DFT results

DFT (r2SCAN) gives Sc2GeO5 in P-1 a bulk modulus B of 130 GPa.
r2SCAN+rVV10, from the elastic constants predicts that Cs2TlBiSe3 in P-1 has a polycrystalline P-wave velocity VP of 1.83 km s⁻¹, a transverse elastic wave velocity vt of the polycrystalline material of 0.94 km s⁻¹ and a Debye temperature θD calculated from elastic constants of 91 K.
r2SCAN+rVV10 gives IrIn20Sb19 in I-4 a shear modulus of 22 GPa and an elastic modulus of 57 GPa.
DFT (r2SCAN) gives Ca3PtO6 in R-3 a theoretical band-gap energy of 0.00 eV.
DD-r2SCANH with spin-orbit coupling gives CaCdP2S6 in C2 a DD-r²SCANH direct–fundamental gap difference Eg,dir − Eg of 0.14 eV.
DFT (r2SCAN) gives Cs4NaSnWO3F9 in P21/m an energy gain upon hole self-trapping of 1.14 eV and a depth of the in-gap state of the self-trapped hole of 2.90 eV.
DFT (r2SCAN) gives LaCrB4 in Pbam a shear modulus of 160 GPa and an elastic modulus of 370 GPa.
r2SCAN+D4 gives V6MoSe14 in P63/m a shear modulus of 24 GPa and an elastic modulus of 59 GPa.
r2SCAN+rVV10 predicts that the (0001) wurtzite Ge0.5Si0.5 surface in P63mc (remark: may be polar) has a γ_surf of 1.75 J m⁻².
hybrid DFT (HSE06) gives YWSbO6 in P212121 a volume per atom of 14.1 Å³/atom.
r2SCAN+rVV10 predicts that interstitial Cu in Li2HgGeTe4 in I-42m (remark: with one Li atom pushed out of its site, may include the filling of a band) has a binding energy for single-Cu insertion of -0.68 eV.
DFT (r2SCAN) predicts that Ca3SbO in Pm-3m has a volume per atom of 21.9 Å³/atom.
hybrid DFT (HSE06) gives B7O2N5F2 in P21 a theoretical band-gap energy of 6.18 eV.
DFT (r2SCAN) predicts that Ba2Ta7O9S in P4mm has a bulk modulus B of 143 GPa.
r2SCAN+rVV10 predicts that the (01-1) Sr9Bi2Te6 surface in P-1 (remark: may be polar) has a γ_surf of 0.70 J m⁻².
DFT (r2SCAN) gives a neutral O vacancy in GdBiO3 in R-3 a total magnetic moment difference (cell with one vacancy minus perfect cell) of 0.00 Bohr magnetons.